First-principles data

Formula & Space group & Case & Theory & Remark & Result \\
\hline
carbon on the oxygen site with added fluorine near the interface of a-HfO2 on a-InGaZnO4 & - & at a depth of 6.1 Å in amorphous InGaZnO4 from interface 1 & HISS & one site in one model; includes a wider rearrangement of the stack; an unsure charge correction; not checked against measurements & binding energy (positive if bound) relative to a free F atom (charge +4 before and after) 0.93 eV; binding energy (positive if bound) relative to a free F atom (Fermi level at the VBM of amorphous InGaZnO4) 1.04 eV; binding energy (positive if bound) relative to a free F atom (Fermi level at mid-gap of amorphous InGaZnO4) 2.82 eV; binding energy (positive if bound) relative to a free F atom (Fermi level at the CBM of amorphous InGaZnO4) 4.60 eV \\
gas-phase protolysis ScCp2Cl + HCl → ScCpCl2 + CpH & - & - & PBE0-D3(BJ)//ωB97X-D3(BJ) & the same calculation in ωB97M-V missed its lab check on transition metals' reaction enthalpies & reaction enthalpy at 298 K 0.2 kJ/mol \\
reconstructed, initially unterminated m-HfO2(001) with 2 F substituting for each O (8.5 per nm²) & - & recoil ejection of HfF5 from the surface, kick away from the surface along its normal, on HfF5 as a whole incl. bridging ligands, 1 Hf-O, 1 Hf-F and 5 F-Hf anchoring bonds, Hf 1.57 Å below the topmost atom, 1.06 nm² cell, 0 K & r²SCAN & not checked against measurements & frozen-atom removal energy (to take neutral HfF5 far away with every atom frozen) 14.07 eV \\
Cu-Sn compound Cu6Sn5 & C2/c & η′-phase structure, axes b < c < a, β = 98°, in shear on (110) along [-110], other stresses relaxed & RPBE & - & true shear stress (at 19.2% shear strain) 4.57 GPa; true shear stress (at 20.1% shear strain) 4.49 GPa; true shear stress (at 21% shear strain) 4.12 GPa \\
superlattice of alternating (111) layers of perovskite BaTiO3 and CaTiO3 & - & 1 and 1 cation planes in turn, stress-free, space group R3, pseudocubic axes a ≤ b ≤ c, single domain at 0 K and fixed strain & PBEsol & the same calculation in r2SCAN+rVV10 missed its lab check; the cell is polar, so this may be a frozen ferroelectric's response & lowest principal static permittivity 35.4; middle principal static permittivity 62.8; highest principal static permittivity 62.8 \\
gallium arsenide GaAs & - & substitutional silicon impurity at the gallium site adjacent to a substitutional oxygen impurity at the arsenic site, charge +1, spin 1/2, about C1 symmetry, nucleus: Ga with 4 As at 2.45 to 2.46 Å, 4.08 Å from the atom with the most spin & HSE06 & this charge is never the stable one; the isotropic part lacks core polarization & isotropic ⁶⁹Ga hyperfine coupling a 108 MHz; axial ⁶⁹Ga hyperfine coupling b (A∥ = a + 2b) 5.44 MHz \\
hafnon (HfSiO4) & - & substitutional germanium impurity at the hafnium site, charge +1, spin 1/2, about C1 symmetry, nucleus: Si with 4 O at 1.57 to 1.67 Å, 1.67 Å from the atom with the most spin & DD-PBE0 on HSE06 geometries & the isotropic part lacks core polarization & isotropic ²⁹Si hyperfine coupling a 27.4 MHz; axial ²⁹Si hyperfine coupling b (A∥ = a + 2b) -0.73 MHz \\
amorphous indium gallium zinc oxide with an atomic ratio of In:Ga:Zn = 1:3:6 & - & O atom (bonded to 1 In, 1 Ga and 1 Zn; 2.66 Å from the defect) at an O vacancy holding one H (charge -1; as H on metal; the missing O was bonded to 1 Ga and 3 Zn; nearest metals Zn at 1.5 Å, Ga at 1.7 Å, Zn at 2.0 Å, Zn at 2.3 Å and Ga at 3.4 Å) & LAK on r2SCAN geometries & such values missed their lab check; a learned potential made the glass; metals trap two of the electrons, and in HSE06 such forms are almost never as stable as charge +1 & quadrupole coupling C_Q of ¹⁷O 4.71 MHz \\
Si2Cl6 on Si-terminated NiSi2(111) with 5.2 preadsorbed CO per nm² & - & lateral cell area: 1.15 nm² & rev-vdW-DF2 & - & net Bader charge on the adsorbate -0.01 e; work function change on adsorption -0.18 eV; highest harmonic wavenumber of the adsorbate 596 cm-1 \\
amorphous SiO2 with 4.1 OH/nm² & - & reaction O-H* + O-Mn(iPr-amd)* → (O)2Mn* + HiPr-amd (later ligand exchange; following O-H* + Mn(iPr-amd)2 → O-Mn(iPr-amd)* + HiPr-amd; the grafted Mn is bonded to one O and one OH of the surface; iPr-amd = N,N'-diisopropylacetamidinato), lateral cell area of 1.45 nm² & r2SCAN+rVV10 & one patch of a glass that a learned potential made & zero-point correction to the activation barrier -0.10 eV \\
amorphous indium gallium zinc oxide with an atomic ratio of In:Ga:Zn = 2:1:3 & - & In atom (with a share of the trapped electrons; neighbours O at 2.17, 2.31, 2.37 and 2.47 Å; nearest metal Zn at 3.21 Å; 1.79 Å from the defect) at an O vacancy with one H 2.6 Å away (charge -1; as H on metal; the missing O was bonded to 3 In and 1 Zn; the metals nearest to the vacant site are In at 1.8 Å, Zn at 2.3 Å, In at 2.3 Å, In at 2.6 Å and Zn at 2.8 Å) & LAK ΔSCF on r2SCAN geometries & not checked against measurements; a learned potential made the glass; it may ionize in a larger cell; metals trap two of the electrons, and in HSE06 such forms are almost never as stable as charge +1; without the cell's charged background, about 0.2 eV higher per unit of positive charge & core-level In 3d binding-energy shift (relative to its element's mean in the defect-free film) -0.62 eV \\
Si0.5Ge0.5(100)-(2×1), with one H on each dimer atom & - & etch step (*Ge)2(*SiH)Ge• + HBr(g) → (*Ge)2(*SiH)GeBr + H(g) (the dangling bond taking Br from HBr), 1.22 nm² cell & HSE06-D3(BJ)//r2SCAN+rVV10 with a ωB97M-V cluster correction & not checked against measurements; one random arrangement of the alloy & adsorption energy before reaction (negative if bound) -0.17 eV; reaction energy (from the separated reactants to the separated products) 0.58 eV; reaction energy (from the separated reactants to the adsorbed products, before desorption) 0.57 eV; desorption energy of the gaseous product 0.01 eV \\
trimethylindium (TMIn) adsorbed on a bare Nb(110) slab & - & intact molecule, surface coverage 0.81 nm^-2 & r2SCAN+rVV10 & at best metastable, as a reacted form is lower in r2SCAN+rVV10 & shortest bond from adsorbate In to surface Nb 2.89 Å; shortest bond from adsorbate C to surface Nb 2.31 Å; shortest bond from adsorbate H to surface Nb 2.16 Å; largest change in In-C bond length on adsorption 0.302 Å; largest change in C-H bond length on adsorption 0.050 Å \\
tantalum silicide TaSi2 & P6222 & vacancy-mediated migration of palladium, substituting for Ta, as a complex with a vacant Ta site & optB86b-vdW on r2SCAN geometries & not checked against measurements & solute-vacancy binding energy (positive if they attract) 0.14 eV \\
amorphous InGaZnO4 (cooled at 3 K/ps) & - & O atom (neighbours Ga at 1.96 Å (which has 4 O), In at 2.09 Å (5 O), In at 2.17 Å (5 O), Zn at 2.25 Å (5 O); 1.8 Å from the defect) at an O vacancy (charge +2; the missing O was bonded to 2 In and 1 Ga; nearest metals In at 2.0 Å, Ga at 2.1 Å, Ga at 2.5 Å, In at 2.7 Å and Ga at 3.3 Å) & LAK ΔSCF on r2SCAN geometries & not checked against measurements; a learned potential made the glass; without the cell's charged background, about 0.2 eV higher per unit of positive charge & core-level O 1s binding-energy shift (relative to its element's mean in the defect-free film) 0.44 eV \\
cleavage of the Al–N bond by HBr in water for the AlCl2(H2O)-NH2 cluster model of AlN & - & extra explicit H2O: 3, etchant: 1 mol/L, preassociated, pathway: metal binds incoming ligand first & r2SCAN-D4/SMD//B3LYP-D4 & this method missed its lab check; includes the metal's uptake of water; the metal may hold too few waters & Gibbs energy of the reactant complex relative to the separated reactants (25 °C) -35.0 kJ/mol; Gibbs energy of the first transition state relative to the separated reactants (Al-Br forms, 25 °C) 2.2 kJ/mol; Gibbs energy of the intermediate relative to the separated reactants (with the bond whole and a new group other than water on the metal, 25 °C) 2.0 kJ/mol; Gibbs energy of the second transition state relative to the separated reactants (Al-N breaks and H transfer, 25 °C) 62.5 kJ/mol; Gibbs energy of the product complex relative to the separated reactants (25 °C) -6.1 kJ/mol \\
bond cleavage in CHCC* yielding CH* and C2* on the Sc/Si-terminated (010) facet of ScSi (axes chosen so that c < a < b) & - & - & rev-vdW-DF2 & - & C-C distance in the transition state (breaking bond) 2.10 Å; magnitude of the transition state's imaginary frequency (rigid slab) 316 cm-1; net Bader charge on the adsorbate in the transition state -3.20 e; zero-point correction to the forward barrier -0.07 eV \\
the aqueous cleavage of the Ga-O bond of Ga(OH)2(H2O)-OIn(OH)2(H2O) (a cluster model of an oxide of In, Ga, Zn or Sn, such as IGZO or ITO) by H2O2 (keeping its O-O bond) & - & 3 further explicit waters, etchant at 1 mol/L, a path on which the metal first binds the new group & PBE0-D3(BJ)/SMD//B3LYP-D4 & this method missed its lab check; the metal has fewer neighbors than in many solids, so may react far more easily than its film; the metal may hold too few waters; ωB97M-V's barriers on metals are below measured ones; forms with a further bridge, which can be much lower, were left out & Gibbs energy barrier at 25 °C (largest rise from the reactants or any minimum reached first) 46.3 kJ/mol; log10 of the Eyring rate per bond in s⁻¹ (25 °C, 1 mol/L of etchant) 4.7 \\
amorphous indium gallium zinc oxide with an atomic ratio of In:Ga:Zn = 3:1:1 & - & Ga atom (neighbours O at 1.82, 1.88 and 1.92 Å; H at 1.62 Å; nearest metal Ga at 3.09 Å; 1.62 Å from the defect) at an O vacancy holding two H (charge +2; as one H on metal and a hydroxyl; the missing O was bonded to 2 In and 1 Ga; nearest metals Ga at 1.7 Å, In at 2.3 Å, In at 2.9 Å, In at 3.3 Å and Zn at 3.4 Å) & LAK ΔSCF on r2SCAN geometries & not checked against measurements; a learned potential made the glass; includes a lasting rearrangement of the glass; without the cell's charged background, about 0.2 eV higher per unit of positive charge & core-level Ga 2p binding-energy shift (relative to its element's mean in the defect-free film) 0.68 eV \\
amorphous indium gallium zinc oxide with an atomic ratio of In:Ga:Zn = 1:2:1 & - & O atom (bonded to 1 In and 2 Ga at 1.82 to 2.04 Å), sample 8, generated by quenching, no defect introduced & r²SCAN & such values missed their lab check; a learned potential made the glass; the sign means little, as η is near 1 & quadrupole coupling C_Q of ¹⁷O -3.61 MHz; field-gradient asymmetry η 0.98 \\
reaction Al(N(CH3)2)I* → Al(N(CH3)2)* + I* on θ-CuAl2(101) & - & - & non-spin-polarized r2SCAN+rVV10//rev-vdW-DF2 & the same calculation in rev-vdW-DF2 missed its lab check; these minima needn't be the lowest & forward barrier from the local minimum just before the transition state 0.410 eV; reverse barrier from the local minimum just after the transition state 0.247 eV \\
nitrogen-vacancy–oxygen complex near the interface of Si3N4-capped polar GaN & - & interface 2 between GaN (N face, (000-1)) and amorphous Si3N4, 1.4 Å into the Si3N4 & HISS & one site in one model; not checked against measurements & binding energy (positive if bound) relative to a free O atom (charge +1 before and after) 7.79 eV; binding energy (positive if bound) relative to a free O atom (charge 0 before and after) 7.46 eV; binding energy (positive if bound) relative to a free O atom (charge -1 before and after) 8.40 eV; binding energy (positive if bound) relative to a free O atom (Fermi level at the VBM of GaN) 7.79 eV; binding energy (positive if bound) relative to a free O atom (Fermi level at mid-gap of GaN) 7.79 eV; binding energy (positive if bound) relative to a free O atom (Fermi level at the CBM of GaN) 8.40 eV \\
clean AlN(10-10) & - & surface Al atom (bonded to 3 N, and to N of the adsorbate; 0.1 Å below the adsorbate-free surface's top heavy atom; one of 2 alike) beside intact adsorbed N2H4, θ = 1.08 nm⁻² & HSE06 ΔSCF on r2SCAN+rVV10 geometries & its lab check passed, but had no case like this & core-level Al 2p3/2 binding-energy shift (relative to the substrate's own line) 0.53 eV \\
Si & - & substitutional tellurium impurity adjacent to a substitutional germanium impurity, charge +1, spin 1/2, about C3v symmetry, nucleus: Si with 4 Si at 2.35 to 2.36 Å, 8.17 Å from the atom with the most spin, mean of 6 alike & HSE06 & probably depends on the cell's size; sensitive to the k-mesh; the isotropic part lacks core polarization & principal ²⁹Si hyperfine value (smallest in size) -16.3 MHz; principal ²⁹Si hyperfine value (middle in size) -16.3 MHz; principal ²⁹Si hyperfine value (largest in size) -17.0 MHz \\